Calculated properties

monoclinic SbO(PO4) in C2/c, No. 15 / r2SCAN meta-GGA / formation energy: -1.94 eV per atom
BaScGe in P4/nmm, (001) surface / r2SCAN meta-GGA / work function: 2.35 eV
monoclinic K2CaSnO4 in C2/m, No. 12 / HSE06 hybrid DFT / theoretical least direct gap: 3.99 eV / density: 4.21 g/cm³ / energy above competing phases: 2 meV/atom
orthorhombic K2MgGe in Cmcm, No. 63 / r2SCANh / theoretical band gap: 0.46 eV
cubic LiGa3As2Te2 in F-43m, No. 216 / r2SCAN+rVV10 / bulk modulus: 50 GPa
monoclinic Ca2ErTaO6 (001) in P21/c, No. 14 / r2SCAN meta-GGA (remark: from the mean of two faces 1.2 eV apart; about 1.1 eV more on a face of like energy; 4f levels left out) / semilocal electron affinity: 1.05 eV / semilocal ionisation energy: 5.70 eV
monoclinic NaB4C2N3 in C2/c, No. 15 / r2SCAN meta-GGA / volume: 11.6 Å³ per atom
monoclinic SiPSe in C2, No. 5, start: r²SCAN / GW (G₀W₀@r2SCAN) / theoretical band gap: 3.05 eV
cubic CuHf4S8 in F-43m, No. 216 / r2SCAN meta-GGA / volume: 21.2 Å³ per atom
orthorhombic Ni4PtO6 (011) in Fddd, No. 70 / r2SCAN+U / surface energy: 1.37 J/m²
B2 YIr / r2SCAN meta-GGA (remark: the magnetic order is undecided) / magnetic moment: 0.00 μB per atom
orthorhombic TaSn2 in Fddd, No. 70 / DFT (PBEsol) / bulk modulus: 115 GPa
triclinic BiSb2AsO6 in P-1, No. 2 / r2SCAN meta-GGA / volume: 17.2 Å³ per atom
monoclinic TlTiTaO6 in P21/c, No. 14 / r2SCAN+U / formation energy: -2.59 eV per atom
tetragonal Mn8Co13Sb8 (001) in I-4m2, No. 119 / r2SCAN meta-GGA / surface energy: 1.44 J/m²
rhombohedral La2Ir in R-3m, No. 166 / r2SCAN meta-GGA / volume: 32.9 Å³ per atom
tetragonal Y2Zn4HfO4S5 in P-4m2, No. 115, neutral oxygen vacancy / r2SCAN meta-GGA / change of the net moment by a vacancy: 0.00 μB
monoclinic MgCo2Ga4Ge (110) in P2, No. 3, spin polarization neglected / r2SCAN+rVV10 (remark: perhaps lowered by a distortion) / surface energy: 1.24 J/m²
orthorhombic Bi2O2S in Pnnm, No. 58 / r2SCAN meta-GGA / density: 8.87 g/cm³ / energy above competing phases: -29 meV/atom / cohesive energy: 3.68 eV/atom
tetragonal Zn8P2SeS3Br2 in P-4, No. 81 / HSE06 hybrid DFT / theoretical band gap: 2.74 eV
triclinic Ca15Ti15Tc2O48 in P1, No. 1 / r2SCAN meta-GGA / formation energy: -3.29 eV per atom
cubic Nb3Ag (211) in Pm-3n, No. 223 / the study of adsorption in HSE06+D4 (starting from r2SCAN's structures) / adsorption energy of O by HSE06+D4: -3.01 eV
hexagonal TiWC2 in P63/mmc, No. 194, dilute-limit Cu incorporation / r2SCAN meta-GGA / heat of solution of Cu: 3.49 eV / heat of solution of Cu at saturation: 3.49 eV / change of volume by one atom of Cu: -0.1 Å³ / excess of the heat at saturation over that from the element: 0.00 eV
tetragonal Ir2Be2Zn in P4/mbm, No. 127 / r2SCAN meta-GGA / volume: 11.3 Å³ per atom